| Formula | Symmetry | System | Functional | Cell volume per atom [Å3/atom] |
|---|---|---|---|---|
| MgCd5ZnTe7 | R3m | -2% uniaxial strain along [11-20] | PET-OMAD-S (machine-learned potential) | 33 |